| Crystal | Symmetry | Functional | Electron band mass [m_0] |
|---|---|---|---|
| Pb4SnGeBr12 | C2/m, no. 12 | rVV10 | 0.44 |
| AlGa3S6 | Cm, no. 8 | vdW-DF2 | 0.29 |